Computed values

## Cu2Pd2Ti (C2/m, no. 12)
DFT-r2SCAN results
average Bader charge of Ti: 1.53 e
average Bader charge of Pd: -0.65 e
average Bader charge of Cu: -0.11 e

## GeNbRh2 (I4/mmm, no. 139)
DFT-r2SCAN results
average Bader charge of Rh: -0.59 e
average Bader charge of Nb: 1.35 e
average Bader charge of Ge: -0.17 e

## La4Co3Ni (Pmm2)
DFT-r2SCAN results
average Bader charge of La: 1.09 e
average Bader charge of Co: -1.06 e
average Bader charge of Ni: -1.18 e

## Ni6ZnSb (P-6m2)
DFT-r2SCAN results
average Bader charge of Ni: -0.11 e
average Bader charge of Zn: 0.33 e
average Bader charge of Sb: 0.34 e

## Mg6NiPt5 (Cmmm, no. 65)
DFT-r2SCAN results
average Bader charge of Mg: 1.61 e
average Bader charge of Ni: -0.82 e
average Bader charge of Pt: -1.77 e

## zinc(II) oxide (Pbca, no. 61)
DFT-r2SCAN results
average Bader charge of Zn: 1.29 e
average Bader charge of O: -1.29 e

## RbAlThS4 (P21/m)
r2SCAN+rVV10 results
average Bader charge of Rb: 0.85 e
average Bader charge of Al: 2.35 e
average Bader charge of Th: 2.40 e
average Bader charge of S: -1.40 e

## C10H10Cl2O3 (P21)
r2SCAN+rVV10 results
average Bader charge of C: 0.22 e
average Bader charge of H: 0.18 e
average Bader charge of O: -1.18 e
average Bader charge of Cl: -0.23 e

## Zr2Co5AlB2 (P4/mbm)
DFT-r2SCAN results
average Bader charge of Zr: 1.61 e
average Bader charge of Co: -0.71 e
average Bader charge of Al: 1.57 e
average Bader charge of B: -0.62 e

## IrPSe (Pmn2_1, no. 31)
DFT-r2SCAN results
average Bader charge of Ir: 0.05 e
average Bader charge of P: 0.18 e
average Bader charge of Se: -0.24 e

## Cu4Y3Zn2 (Amm2, no. 38)
DFT-r2SCAN results
average Bader charge of Y: 1.61 e
average Bader charge of Cu: -0.97 e
average Bader charge of Zn: -0.47 e

## Fe2LiN3Sr2 (C2/c, no. 15)
DFT-r2SCAN results
average Bader charge of Li: 0.85 e
average Bader charge of Sr: 1.45 e
average Bader charge of Fe: 0.63 e
average Bader charge of N: -1.67 e

## Br6K2Po (P2_1/c, no. 14)
r2SCAN+rVV10 results
average Bader charge of K: 0.86 e
average Bader charge of Po: 1.64 e
average Bader charge of Br: -0.56 e

## Ta2Nb2C3 (C2/m)
DFT-r2SCAN results
average Bader charge of Ta: 1.36 e
average Bader charge of Nb: 1.55 e
average Bader charge of C: -1.94 e

## Cs2LiCmAt6 (Fm-3m, no. 225)
r2SCAN+rVV10 results
average Bader charge of Cs: 0.84 e
average Bader charge of Li: 0.90 e
Bader partial charge averaged over Cm sites: 1.68 e
average Bader charge of At: -0.71 e

## NbV3W4 (P4/mmm, no. 123)
DFT-r2SCAN results
average Bader charge of Nb: 0.58 e
average Bader charge of V: 0.75 e
average Bader charge of W: -0.71 e

## TiW (Cmmm, no. 65)
DFT-r2SCAN results
average Bader charge of Ti: 1.07 e
average Bader charge of W: -1.07 e

## Br6CrNaTl2 (P2_1/c, no. 14)
r2SCAN+U+rVV10 results
average Bader charge of Na: 0.87 e
average Bader charge of Tl: 0.72 e
average Bader charge of Cr: 1.52 e
average Bader charge of Br: -0.64 e

## CrRhV6 (Cmmm, no. 65)
DFT-r2SCAN results
average Bader charge of V: 0.38 e
average Bader charge of Cr: -0.44 e
average Bader charge of Rh: -1.84 e

## Hg3In4I4 (P-1)
r2SCAN+rVV10 results
average Bader charge of Hg: -0.04 e
average Bader charge of In: 0.61 e
average Bader charge of I: -0.57 e

## DGG garnet
DFT-r2SCAN results
average Bader charge of Dy: 2.24 e
average Bader charge of Ga: 1.95 e
average Bader charge of O: -1.37 e

## RhTe2Ti6 (P-62m, no. 189)
DFT-r2SCAN results
average Bader charge of Ti: 1.02 e
average Bader charge of Rh: -2.54 e
average Bader charge of Te: -1.78 e

## F6KLiTi (P312, no. 149)
DFT-r2SCAN results
average Bader charge of K: 0.93 e
average Bader charge of Li: 0.92 e
average Bader charge of Ti: 2.54 e
average Bader charge of F: -0.73 e

## K2PtTe3O12 (R-3m)
DFT-r2SCAN results
average Bader charge of K: 0.92 e
average Bader charge of Pt: 1.75 e
average Bader charge of Te: 3.47 e
average Bader charge of O: -1.16 e

## CaIrY (F-43m, no. 216)
DFT-r2SCAN results
average Bader charge of Ca: 1.22 e
average Bader charge of Y: 1.51 e
average Bader charge of Ir: -2.73 e

## S2SeZr (P2_1/m, no. 11)
r2SCAN+rVV10 results
average Bader charge of Zr: 2.04 e
average Bader charge of Se: -1.03 e
average Bader charge of S: -0.51 e

## La2IrSn8 (P4/mmm)
DFT-r2SCAN results
average Bader charge of La: 1.35 e
average Bader charge of Ir: -1.24 e
average Bader charge of Sn: -0.18 e

## MgCdPu2O8 (Cmmm)
r2SCAN+U results
average Bader charge of Mg: 1.78 e
average Bader charge of Cd: 1.41 e
average Bader charge of Pu: 2.71 e
average Bader charge of O: -1.08 e

## AuBr3Tl (Cmc2_1, no. 36)
r2SCAN+rVV10 results
average Bader charge of Tl: 0.73 e
average Bader charge of Au: 0.39 e
average Bader charge of Br: -0.37 e

## F6OSn4 (P2_12_12_1, no. 19)
DFT-r2SCAN results
average Bader charge of Sn: 1.53 e
average Bader charge of O: -1.30 e
average Bader charge of F: -0.80 e

## K2UO4 (I4/mmm)
DFT-r2SCAN results
average Bader charge of K: 0.86 e
average Bader charge of U: 2.96 e
average Bader charge of O: -1.17 e

## MnS2 (P21/m)
r2SCAN+rVV10 results
average Bader charge of Mn: 1.33 e
average Bader charge of S: -0.67 e